With ωB97M-V/C-PCM//B3LYP-D4, we obtain for the aqueous cleavage of the Si-H bond of SiH(SiH3)2-H (a cluster model of silicon) by HF (no further explicit waters, etchant at 1 mol/L, direct path with no adduct) (remark: this method missed its lab check; the change with temperature is unreliable) a decadic logarithm of the Eyring–Polanyi rate per bond in s⁻¹ at 80 °C with etchant at 1 mol dm⁻³ of -13.5.